{"formula": "CHC adsorbed on Mo(321)", "case": "surface cell area 1.11 nm²", "xc": "rev-vdW-DF2", "remark": "the surface itself rearranges; a forced packing, past saturation", "φ (coverage 12.6 nm⁻²) [eV]": 4.15, "average Bader charge per adsorbate at a coverage of 12.6 nm⁻² [e]": -0.88}